Formula	Case	Theory	Shortest nonbonded distance from H of the adsorbed species to Cl of the substrate surface [Å]	Largest change in H-H bond length on adsorption [Å]
H2 at the mono-Cl-terminated Si(111) surface, one Cl per topmost Si	coverage 0.87 per nm², intact	r²SCAN+rVV10	3.22	0.002